Computed values

Q: What does HSE06 hybrid DFT give for an O vacancy (charge +1; the missing O was bonded to 3 In and 1 Zn; nearest metals In at 2.1 Å, In at 2.3 Å, In at 2.4 Å, Zn at 2.4 Å and Zn at 3.0 Å) in InGaZnO4 (amorphous) (remark: not checked against measurements; a learned potential made the glass; it may ionize in a larger cell)?
A: The energy relative to the mean of the two neighbouring charge states (positive if this form is never stable) is 0.18 eV.